When an O atom (bonded to 1 In and 2 Ga; 2.44 Å from the defect) at an O vacancy (charge +2; the missing O was bonded to 1 In, 2 Ga and 1 Zn; nearest metals In at 2.3 Å, Zn at 2.4 Å, Ga at 2.6 Å, Ga at 2.7 Å and Ga at 3.1 Å) in amorphous In-Ga-Zn oxide (In:Ga:Zn = 3:2:1) is calculated with DFT (r2SCAN) (remark: such values missed their lab check; a learned potential made the glass), the ¹⁷O C_Q is 4.86 MHz and the asymmetry parameter η of the electric field gradient tensor is 0.34.

We ran LAK on r²SCAN geometries on an O atom (neighbours Zn at 1.92 Å (which has 3 O), Zn at 1.98 Å (4 O), In at 2.15 Å (6 O); 2.23 Å from the defect) at an O vacancy with one H 3.9 Å away (charge -1; as H on metal; the missing O was bonded to 1 In and 3 Zn; the metals nearest to the vacant site are Zn at 1.5 Å, Zn at 1.7 Å, Zn at 1.8 Å, Zn at 2.6 Å and Zn at 2.9 Å) in In-Zn-O in the amorphous phase (In:Zn at. ratio 1:3) (remark: such values missed their lab check; a learned potential made the glass; metals trap two of the electrons, and in HSE06 such forms are almost never as stable as charge +1) and found that its ¹⁷O C_Q is 4.36 MHz and its asymmetry parameter η of the electric field gradient tensor is 0.72.

We ran LAK on r²SCAN geometries on an O atom (bonded to 1 In, 1 Ga and 2 Zn; 3.33 Å from the defect) at an O vacancy (charge 0; the missing O was bonded to 2 Ga and 1 Zn; nearest metals Ga at 1.5 Å, Ga at 1.5 Å, Zn at 2.0 Å, Ga at 2.9 Å and Zn at 3.5 Å) in amorphous In-Ga-Zn-O (In:Ga:Zn = 1:3:2) (remark: such values missed their lab check; a learned potential made the glass) and found that its ¹⁷O C_Q is 3.11 MHz.

When an O atom (bonded to 1 In, 1 Ga and 2 Zn; 3.09 Å from the defect) at an O vacancy holding one H (charge +1; as H on metal; the missing O was bonded to 2 In and 2 Zn; nearest metals Zn at 1.7 Å, In at 2.2 Å, In at 2.5 Å, Zn at 2.7 Å and Ga at 3.2 Å) in amorphous In-Ga-Zn-O (In:Ga:Zn = 1:1:2) is calculated with DFT (r2SCAN) (remark: such values missed their lab check; a learned potential made the glass), the ¹⁷O C_Q is -2.23 MHz and the asymmetry parameter η of the electric field gradient tensor is 0.47.

We ran HSE06 on r²SCAN geometries on an O atom (bonded to 1 In and 3 Ga; 2.54 Å from the defect) at an O vacancy with one H 3.2 Å away (charge -1; as H on metal; the missing O was bonded to 3 In and 1 Ga; the metals nearest to the vacant site are Ga at 1.7 Å, In at 1.8 Å, In at 2.5 Å, Ga at 3.6 Å and Ga at 3.7 Å) in In-Ga-O in the amorphous phase (In:Ga at. ratio 1:1) (remark: such values missed their lab check; a learned potential made the glass; metals trap two of the electrons, and in HSE06 such forms are almost never as stable as charge +1) and found that its ¹⁷O C_Q is -3.53 MHz.

We ran HSE06 on r²SCAN geometries on an O atom (bonded to 3 Ga; 2.81 Å from the defect) at an O vacancy (charge 0; the missing O was bonded to 2 In and 2 Ga; nearest metals Ga at 1.0 Å, Ga at 2.2 Å, In at 2.2 Å, In at 2.8 Å and Ga at 3.2 Å) in In-Ga-O in the amorphous phase (In:Ga at. ratio 1:5) (remark: such values missed their lab check; a learned potential made the glass) and found that its ¹⁷O C_Q is 6.87 MHz.

When an O atom (bonded to 1 Ga and 2 Zn; 3.45 Å from the defect) at interstitial H (charge -1; as H on metal; nearest metals Zn at 1.6 Å, Zn at 1.7 Å, Zn at 2.0 Å, Zn at 2.7 Å and Zn at 3.4 Å) in Ga-Zn-O in the amorphous phase (Ga:Zn at. ratio 1:2) is calculated with LAK on r²SCAN geometries (remark: such values missed their lab check; a learned potential made the glass; usually not the lowest form at this charge), the ¹⁷O C_Q is 4.17 MHz.

When an O atom (bonded to 3 In and 1 Zn at 2.15 to 2.24 Å) in amorphous In-Ga-Zn-O (In:Ga:Zn = 4:1:1) (defect-free, quenched sample 6) is calculated with LAK on r²SCAN geometries (remark: such values missed their lab check; a learned potential made the glass), the ¹⁷O C_Q is -0.91 MHz.

We ran r²SCAN with semicore states on an O atom (bonded to 3 Ga at 1.83 to 1.97 Å) (the lower in coupling of 2 such) in amorphous In-Ga-Zn-O (In:Ga:Zn = 1:4:1) (defect-free, quenched sample 7) (remark: such values missed their lab check; a learned potential made the glass) and found that its ¹⁷O C_Q is 3.76 MHz.

We ran DFT (r2SCAN) on an O atom (bonded to 3 In and 1 Ga; 2.83 Å from the defect) at interstitial H (charge -1; as H on metal; nearest metals In at 1.8 Å, In at 1.9 Å, In at 2.8 Å, Ga at 3.1 Å and In at 3.5 Å) in amorphous In-Ga-Zn-O (In:Ga:Zn = 5:1:6) (remark: such values missed their lab check; a learned potential made the glass; usually not the lowest form at this charge; includes a lasting rearrangement of the glass) and found that its ¹⁷O C_Q is -1.61 MHz and its asymmetry parameter η of the electric field gradient tensor is 0.39.

When an O atom (bonded to 2 In and 1 Zn at 2.01 to 2.06 Å) in amorphous In-Ga-Zn-O (In:Ga:Zn = 2:1:2) (defect-free, quenched sample 6) is calculated with LAK on r²SCAN geometries (remark: such values missed their lab check; a learned potential made the glass), the ¹⁷O C_Q is 3.42 MHz.

When an O atom (bonded to 1 In and 3 Zn; 2.56 Å from the defect) at an O vacancy (charge +2; the missing O was bonded to 1 Ga and 3 Zn; nearest metals Zn at 2.3 Å, Zn at 2.5 Å, Zn at 2.6 Å, Ga at 2.8 Å and Zn at 3.2 Å) in amorphous In-Ga-Zn-O (In:Ga:Zn = 1:3:6) is calculated with LAK on r²SCAN geometries (remark: such values missed their lab check; a learned potential made the glass; includes a lasting rearrangement of the glass), the ¹⁷O C_Q is -1.55 MHz.